| crystal | space group | system | functional | remark | ¹⁷⁷Hf A-tensor eigenvalue of smallest magnitude [MHz] | hafnium-177 hyperfine interaction tensor eigenvalue with the middle absolute value [MHz] | ¹⁷⁷Hf principal hyperfine coupling constant (largest in magnitude) [MHz] |
|---|---|---|---|---|---|---|---|
| monoclinic HfO2 | P21/c | Ta on Hf's site next to interstitial H, charge -1, spin 1/2, about C1 symmetry, nucleus: Hf with 7 O at 2.06 to 2.23 Å, 3.95 Å from the atom with the most spin | HSE06 | hardly checked against measurements for such a metal; the isotropic part lacks core polarization | 6.02 | 6.26 | 7.36 |